First-principles data

- LaMg6Ga2 (#123): r2SCAN formation energy from the elements -0.29 eV/atom
- NiPdSi2 (#11), S in an interstitial position: r2SCAN excess volume of the cell with one added S atom over the pristine cell 23.4 Å^3, Δμ_tot of the cell upon incorporation of a single S atom 0.00 Bohr magnetons
- In4As3P (#215): r2SCAN formation energy from the elements -0.38 eV/atom
- Cd2Zn2Te3Se (#5): r2SCAN+rVV10 energy of the next band above the CBM at the same k-point, relative to the CBM 1.47 eV, closest approach in energy of the top valence band to the next lower band around the VBM 0.00 eV, m_h* along the lightest direction 0.30 m₀, largest principal effective mass of holes 1.37 m₀, energy separation between the VBM and the opposite-spin valence band edge 0.00 eV, splitting between the top two valence bands at the VBM 0.05 eV
- NbRuB (#51), (100) facet: r2SCAN surface energy γ 3.00 J m⁻²
- InSn2S4 (#65): r2SCAN+rVV10 formation energy from the elements -0.56 eV/atom
- CaTeO4 (#13): r2SCAN formation energy from the elements -1.96 eV/atom
- HgCdPCl (#51): HSE06 calculated energy band gap 2.60 eV
- ScPtSn (P-62c): r2SCAN formation energy from the elements -1.08 eV/atom
- NaNdOsH6 (F-43m), no spin: r2SCAN density 6.44 g/cm³
- Sc4PdZn3 (P4/mmm): r2SCAN net magnetic moment μ 0.00 μB per atom
- tetragonal scheelite BiVO4 (#88): r2SCAN formation energy from the elements -2.12 eV/atom
- LiAgGa (#194): r2SCAN volume 16.4 A^3/atom
- Ag3SnSe4 (I-42m): r2SCAN+rVV10 volume 26.7 A^3/atom
- Mg6Se5S (C2/m), Sb on Mg's site: a hydrogen-like model (on r2SCAN's band mass) (remark: a hydrogen-like estimate) depth of the defect donor level from the conduction band edge (HSE06 hybrid functional) 0.01 eV
- DyAgSi (#189): r2SCAN density 8.34 g/cm³, E_hull (compound itself excluded from the hull) -43 meV/atom, electronic density of states at the Fermi level N(E_F) 0.13 per eV per atom
- ZnAlSbTe (#160), (10-11) facet: r2SCAN (remark: may be polar) surface energy γ 0.68 J m⁻²
- TiTa2B2 (#127): r2SCAN volume 12.1 A^3/atom
- Tl2BaO2 (#166): r2SCAN equilibrium crystal shape (ECS) elongation 1, ECS flatness 3.4, surface area fraction of the dominant form on the equilibrium crystal shape 58 %, mean surface energy of the equilibrium morphology 0.15 J m⁻², nanoparticle formation energy (size 5 nm) -1.477 eV/atom
- HoCuS2 (#62): r2SCAN formation energy from the elements -1.61 eV/atom
- Bi2Si3O9 (#176): r2SCAN temperature derivative of the energy gap near 300 K at constant lattice parameters, from r2SCAN lattice dynamics -0.841 meV/K
- HfRhGa2 (#63): r2SCAN shear elastic modulus 64 GPa, elastic modulus 170 GPa
- Zr3CTe (#63), (010) facet: r2SCAN surface energy γ 0.93 J m⁻²
- LaNi4Si (#65): r2SCAN net magnetic moment μ 0.00 μB per atom